compound & space group & system & theory & remark & result & expt. \\
\hline
Ruddlesden-Popper Sr$_2$TiO$_4$ & - & interstitial Cl atom (Cl$_{\mathrm{i}}$) & r2SCAN, against HSE06's band edges & - & donor CTL below the CB minimum 1.95 eV & - \\
La3Mg3Ni2Ag & P-62m & - & GGA-PBEsol & - & cell volume per atom 22 Å^3/atom & - \\
(001)-oriented Ag5 Bi1 Cs12 Cu1 Se4 Ta5 Te20 surface & No. 22 & - & r2SCAN+rVV10 & - & surface energy σ 0.2 J m-2 & - \\
Ba1 O12 Sr3 Ti4 & No. 107 & - & derived from a search for surface states (r2SCAN) & may differ on a face or cut of like energy; a learned potential puts a cut that couldn't be used 0.16 J/m² lower & semilocal E$_g$(surface)/E$_g$(bulk) 95 % & - \\
Ta4C5 & I4/m & (130) surface & r²SCAN & - & surface energy σ 1.5 J m-2 & - \\
Al2 B1 Cu1 N8 Si3 Zn1 & No. 81 & - & HSE & - & calculated band gap 3.8 eV & - \\
(001)-oriented Cd2 Ge1 Te4 surface & No. 82 & - & r²SCAN & - & surface energy σ 0.3 J m-2 & - \\
Ti2ReAl & Fm-3m & (110) surface & GGA-PBEsol & - & E$_{vac}$ − E$_F$ 4.5 eV & - \\
Ag3Mg2AsO6 & P3112 & - & HSE & - & calculated band gap 2.2 eV & - \\
Ag1 C12 Hf16 S8 & No. 164 & - & r²SCAN & - & elastic shear modulus 60 GPa; elastic modulus 150 GPa & - \\
Ba1 I3 In1 & No. 62 & - & r²SCAN & - & formation enthalpy -1.4 eV/atom & - \\
Mo1 Na2 Nb2 O6 & No. 20 & - & G0W0 with spin-orbit coupling & - & calculated band gap 2.1 eV & - \\
Ca9 H2 Pd6 & No. 148 & - & r²SCAN & - & cell volume per atom 23 Å^3/atom & - \\
InGa3Se5 & C2 & - & r2SCAN+rVV10 & - & volumetric mass density 5.06 g/cc; decomposition energy ΔE$_d$ (compound minus competing phases) 63 meV per atom; atomization energy per atom 3.43 eV/atom & - \\
Ir1 Si1 Ti1 & No. 216 & - & r²SCAN & - & net magnetic moment μ 0.3 μB/atom & - \\
CuRh2O3(OH) & P21/m & - & HSE & - & calculated direct gap E$_g$^dir 2.70 eV & - \\
Bi1 Ge1 I1 Se2 & No. 160 & - & r2SCAN+D4 & - & sliding energy barrier 1.25 meV Å⁻² & - \\
Co1 Ni1 & No. 51 & - & r²SCAN & - & cell volume per atom 11 Å^3/atom & - \\
Ca3 O4 Zn1 & No. 2 & - & r²SCAN & - & net magnetic moment μ 0.0 μB/atom & - \\
(010)-oriented Cs1 Cu1 S1 Se2 Zr1 surface & No. 63 & - & r²SCAN & - & ionisation energy 1.7 eV & - \\
PbCu16In8B7Se31Cl & P1 & - & r2SCANh & - & volumetric mass density 5.75 g/cc; decomposition energy ΔE$_d$ (compound minus competing phases) 50 meV per atom & - \\
Ti3Co4Be7Si & Immm & (112) surface, no spin & r²SCAN & - & surface energy σ 2.6 J m-2 & - \\
Bi2 O3 & No. 227 & - & r²SCAN & - & volumetric mass density 8.54 g/cc; decomposition energy ΔE$_d$ (compound minus competing phases) 36 meV per atom; atomization energy per atom 3.86 eV/atom & Bi2 O3 (P21/c): cohesive energy 1735.6 kJ/mol (298 K, enthalpy of atomisation at 298.15 K); Bi2 O3 (α (bismite), P21/c): density 9.37 g/cm³ (calculated from unit cell, X-ray density) \\
(012)-oriented As1 In1 Mg1 surface & No. 11 & - & r²SCAN & - & ionisation energy 4.1 eV & - \\
B1 Cu2 Ga1 Te4 & No. 82 & interstitial H atom (H$_{\mathrm{i}}$) & the study of a defect (r2SCAN+rVV10, against HSE06's band edges) & - & ΔE$_f$ of the defect at midgap under optimal growth conditions for its formation 0.90 eV & - \\
Tl2ZrO3 & Cmcm & - & HSE & - & calculated direct gap E$_g$^dir 2.25 eV; calculated SOC-corrected band gap 2.18 eV & - \\
O1 Pb1 Ti2 & No. 194 & - & r²SCAN & - & elastic shear modulus 42 GPa; elastic modulus 114 GPa & - \\
Cs1 O1 Sc2 Te2 & No. 123 & - & r²SCAN & - & formation enthalpy -2.1 eV/atom & - \\
B6 Co4 O13 & No. 217 & ion: O, by: vacancy, directions: 1 & a search for hops corrected in HSE06 (with a learned potential, which alone relaxed some or all structures) & here with no correction for the supercell's size & V_O hopping barrier E$_{mig}$ for the easiest percolating pathway at the HSE06 level 0.84 eV & - \\
AlTaN2 & P63mc & (20-21) surface & r²SCAN & may be polar & surface energy σ 2.1 J m-2 & - \\
As2 Au2 Ca1 Rb1 & No. 194 & - & r²SCAN & - & net magnetic moment μ 0.0 μB/atom & - \\
Cs3MoO5 & Ibam & - & r2SCAN+U & - & elastic shear modulus 13 GPa; elastic modulus 33 GPa & - \\